First-principles data

double perovskite NbTmBa2O6 by r²SCAN → bulk over shear modulus 1.66, longitudinal sound speed 6.28 km/s, transverse sound speed 3.63 km/s, mean sound speed 4.03 km/s, Debye temperature 488 K, minimum lattice thermal conductivity 1.2 W/(m K)